DFT results

* a-HfO₂ slab with 6.7 surface OH per nm², reaction [C3H3N2]H* + Hf(NMe2)4 → [C3H3N2]Hf(NMe2)3* + HNMe2 (Hf(NMe2)4 = tetrakis(dimethylamido)hafnium) at a full inhibitor layer of imidazole (bound by imidazole + OH* → C3H3N2* + H2O; 3.3 per nm²), less one molecule per cell,, lateral cell area: 1.19 nm²: ωB97M-V//r²SCAN+rVV10 (remark: not checked against measurements; one patch of a glass that a learned potential made; other bonds change too) reaction energy with the products still adsorbed, referenced to the separated reactants -2.44 eV, ΔE_r for non-interacting reactants going to non-interacting products -2.00 eV
* amorphous SiO2 with 4.1 OH per nm², reaction O-H* + Ru(EtCp)2 → O-Ru(EtCp)* + EtCpH (Ru(EtCp)2 = bis(ethylcyclopentadienyl)ruthenium) at a full inhibitor layer of (tert-butyl)(dimethylamino)dimethylsilane (bound by SiMe2(tBu)(NMe2) + H* → SiC6H15* + C2H7N; 2.1 per nm²), less one molecule per cell,, 1.45 nm² cell: rev-vdW-DF2//r²SCAN+rVV10 (remark: not checked against measurements; a higher saddle may lie on the way; an unconfirmed saddle; one patch of a glass that a learned potential made; the slab has a lower form) transition-state level, with the zero of energy at the separated reactants 1.55 eV, E_a from the adsorbed state 2.35 eV
* clean W(110) surface, reaction CH3S* + H2O → MeSH + OH* at a full inhibitor layer of methanethiol (bound by MeSH → CH3S* + ½ H2; 8.1 per nm²), lateral cell area: 1.48 nm²: rev-vdW-DF2//r²SCAN+rVV10 (remark: r2SCAN+rVV10 missed its lab check on layers' densities and losses) ΔE_rxn (separated reactants → separated products, surface annealed) 0.55 eV
* bare TiN(100), TiBr4 adsorbed, 1.16 nm² cell: transition-state theory on r²SCAN+rVV10 (remark: not checked against measurements) Arrhenius desorption activation energy of the intact molecule at 250 °C 4.23 eV, log₁₀ of the Arrhenius prefactor for desorption of the intact molecule, in s⁻¹, at 250 °C 18.3, 150 °C rate constant for desorption as the intact molecule, as log10(k/s⁻¹) -32.2, 250 °C rate constant for desorption as the intact molecule, as log10(k/s⁻¹) -22.5, 350 °C rate constant for desorption as the intact molecule, as log10(k/s⁻¹) -16.0, 450 °C rate constant for desorption as the intact molecule, as log10(k/s⁻¹) -11.3
* clean Ru(0001) surface, reaction Ru(EtCp)2 → C14H17Ru* + H* (by C-H scission; Ru(EtCp)2 = bis(ethylcyclopentadienyl)ruthenium) at a full inhibitor layer of butylsilane (bound by SiH3(nBu) → SiC4H10* + H2; 6.3 per nm²), less one molecule per cell,, A = 1.57 nm², P = 10 Pa: transition-state theory on rev-vdW-DF2//r²SCAN+rVV10 (remark: not checked against measurements; from a constrained structure, not a true saddle; the reference layer relaxed to a lower form; with estimated vibrations) Arrhenius activation energy referenced to the adsorbed state at 250 °C 4.69 eV, log k (base 10, k in s⁻¹) for the surface reaction from the adsorbed state at 250 °C -32.4, log10 γ (γ = reaction probability per collision) at 250 °C -46.0
* clean Cu(111) surface, reaction [C4H11O3Si]* + HfCp(NMe2)3 → NMe2* + [C4H11O3Si]Hf(C5H5)(NMe2)2* (HfCp(NMe2)3 = (cyclopentadienyl)tris(dimethylamido)hafnium) at a full inhibitor layer of butyltrihydroxysilane (bound by Si(nBu)(OH)3 → SiC4H11O3* + ½ H2; 5.4 per nm²), lateral cell area: 1.48 nm²: optB88-vdW//r²SCAN+rVV10 (remark: not checked against measurements; a surface atom is drawn up, over an unknown barrier; an inhibitor lifts off the surface, over an unknown barrier; from a constrained structure, not a true saddle; the reference layer relaxed to a lower form) transition-state level, with the zero of energy at the separated reactants 3.19 eV, E_a from the adsorbed state 3.95 eV